- zinc-blende GeSi in F-43m, interstitial O, ordered model, neutral, 1e20 defects/cm³: r²SCAN + T-matrix and Boltzmann transport (remark: this method missed its lab check; the real, disordered material conducts heat much less well; rough, as an atom is too loosely held to be harmonic) average phonon-defect relaxation rate 1/τ at 0.5 THz, force-constant change only 0.0020 ns⁻¹, average phonon-defect relaxation rate 1/τ at 1 THz, force-constant change only 0.080 ns⁻¹, average phonon-defect relaxation rate 1/τ at 1.5 THz, force-constant change only 85 ns⁻¹, average phonon-defect relaxation rate 1/τ at 2 THz, force-constant change only 7.8 ns⁻¹, average phonon-defect relaxation rate 1/τ at 3 THz, force-constant change only 47 ns⁻¹, average phonon-defect relaxation rate 1/τ at 4 THz, force-constant change only 29 ns⁻¹
- dried amorphous SiO$_2$ substrate with exposed, strained silicon sites and 1.4 × 10¹⁴ free OH groups per cm², B atom (in BCl2; bonded to 2 Cl, and to O of the surface) of reacted BCl3 (split into BCl2 (on O) and Cl (on Si)), coverage 0.69 × 10¹⁴ cm⁻²: PBEsol ΔSCF on r²SCAN+rVV10 geometries (remark: not checked against measurements; one small patch, and a learned potential made the glass; the surface is metastable, as it has a lower form; other products may be lower) ΔBE(B 1s) vs. gas-phase BCl$_3$ (reference B bonded to 3 Cl) -0.79 eV
- one copper atom adsorbed on a 1T-phase HfS$_2$ monolayer: r²SCAN+rVV10 (remark: this method missed its lab check on metal adatoms; may depend on the cell and k-mesh) adatom binding energy relative to the free atom (negative = bound) -2.921 eV
- the transition state for diffusion of O into the Si-terminated TaSi2(10-12) surface, 1.0 O atoms/nm², between its most stable site on the surface and that up to 2.15 Å deep: rev-vdW-DF2 largest atomic displacement in the host lattice 0.93 angstrom, elastic strain energy stored in the host lattice 1.72 eV
- Sn_Ga with added F near the a-Al$_2$O$_3$/a-InGaZnO$_4$ interface, distance from interface 1 into the amorphous InGaZnO$_4$: 6.9 Å: r²SCAN (remark: one site in one model; includes a wider rearrangement of the stack; not checked against measurements) binding energy relative to interstitial F 6.3 Å into amorphous InGaZnO$_4$, bound positive, Fermi level at the amorphous InGaZnO$_4$ valence band edge -0.64 eV, F dissociation energy to interstitial F 6.3 Å into a-InGaZnO$_4$, E$_F$ at mid-gap of a-InGaZnO$_4$ 0.14 eV, F dissociation energy to interstitial F 6.3 Å into a-InGaZnO$_4$, E$_F$ at the CBM of a-InGaZnO$_4$ 0.14 eV
- formation of neutral [MnCl(OH)(H$_2$O)$_4$] and H⁺ from the [MnCl(H$_2$O)$_5$]⁺ cation in water: PBE0-D3(BJ)/SMD//B3LYP-D4 with 12 explicit outer waters (remark: the same calculation in ωB97M-V/SMD missed its lab check; the method's mean absolute error on like measurements is 2.2 log units) acid dissociation constant (pKa) at 25 °C 7.9
- OH-covered anatase TiO$_2$(001) with 4.7 nm⁻² on-top OH, after one-for-one F-for-OH exchange of 0.8 OH nm⁻², 1.28 nm² surface cell: r²SCAN+rVV10 ΔV$_{vac}$ relative to the unmodified surface, referenced to the bulk-like potential in the slab interior 0.32 eV
- AlMe3 adsorbed on fluorinated α-Al2O3(0001), with 15.3 bridging F per nm², molecularly adsorbed at 0.73 per nm²: rev-vdW-DF2//r²SCAN+rVV10 (remark: not checked against measurements; counts from the monomer, though the vapour can be largely dimers) adsorption energy E$_{ads}$ (negative = exothermic) -0.34 eV